{"compound": "Pd3Se5Cl", "space_group": "P-1", "method": "r2SCAN+rVV10", "magnetic moment [μB/atom]": 0.00}
{"compound": "RhSe", "space_group": "P6_3/mmc, #194", "method": "r²SCAN", "magnetic moment [μB/atom]": 0.00}
{"compound": "AlNbWO7", "space_group": "R3, #146", "method": "r²SCAN", "magnetic moment [μB/atom]": 0.00}
{"compound": "Ca2MnO3", "space_group": "Pmmn", "method": "r2SCAN+U", "magnetic moment [μB/atom]": 0.00}
{"compound": "KFePdF6", "space_group": "P4mm, #99", "method": "r2SCAN+U", "magnetic moment [μB/atom]": 0.00}
{"compound": "MnPdPt", "space_group": "P4/mmm, #123", "method": "r²SCAN", "magnetic moment [μB/atom]": 0.00}
{"compound": "Cu4Ni3O7", "space_group": "P1, #1", "method": "r²SCAN", "magnetic moment [μB/atom]": 0.00}
{"compound": "MgZn2-type Li2Ca", "method": "r²SCAN", "magnetic moment [μB/atom]": 0.00}
{"compound": "NaBaAs", "space_group": "P4/nmm", "method": "r²SCAN", "magnetic moment [μB/atom]": 0.00}
{"compound": "SrMn(PO4)2", "space_group": "C2/m, #12", "method": "r2SCAN+U", "magnetic moment [μB/atom]": 0.00}
{"compound": "ZnIn2Cl4", "space_group": "P21", "method": "PBE", "magnetic moment [μB/atom]": 0.00}
{"compound": "MnThI6", "space_group": "R-3", "method": "r2SCAN+U", "magnetic moment [μB/atom]": 0.00}